Simulation summary

- LiPb2MnO6 [R3, No. 146]: r2SCAN avg. Bader charge (Li) 0.91 e, avg. Bader charge (Pb) 1.90 e, avg. Bader charge (Mn) 1.96 e, avg. Bader charge (O) -1.11 e